DFT results

orthorhombic Mn₂CoZn₂LiO₈ in Cmc2₁ by r2SCAN+U → ΔV/V_0 on Li insertion (V_0 = volume of the Li-free host) 3.4 %, mean deinsertion voltage from the starting composition to the Li-free host 4.09 V, average lithium binding energy 4.09 eV, E_hull of the fully Li-depleted phase (that phase excluded from the hull) 52 meV per atom, largest linear strain after removal of all lithium 2.9 %
LiFePO4 in Pnma by HSE → ΔV/V_0 on Li insertion (V_0 = volume of the Li-free host) 4.2 %, mean deinsertion voltage from the starting composition to the Li-free host 3.19 V, average lithium binding energy 3.19 eV, calculated band gap after complete Li removal 3.90 eV, E_hull of the fully Li-depleted phase (that phase excluded from the hull) 30 meV per atom, specific energy as a positive electrode material in lithium cells 542 Wh/kg
Li2CuVO4 in I-42m by r2SCAN+U → ΔV/V_0 on Li insertion (V_0 = volume of the Li-free host) 48.1 %, mean deinsertion voltage from the starting composition to the Li-free host 3.78 V, average lithium binding energy 3.78 eV, E_hull of the fully Li-depleted phase (that phase excluded from the hull) 116 meV per atom